Calculated properties

compound  system  functional  remark  mean bond distance of the stretching bonds [Å]
SiO2(101) (α-cristobalite, 4.9 single silanols/nm²)  band of the antisymmetric C-H stretch of CH3 bonded to C (12 modes per cell) at the reacting site after the step O-H* + Hf(OiPr)4 → O-Hf(OiPr)3* + iPrOH, 1.6 nm² cell  rev-vdW-DF2  the product may have lower forms  1.102